Task: estimate the r2SCAN+rVV10 result for LaYbAsTe (#123).
Answer: net magnetization 0.00 μB/atom

Task: estimate the r²SCAN result for Ni₄₅IrTe₃₂ (#6) (remark: the magnetic order is undecided).
Answer: net magnetization 0.09 μB/atom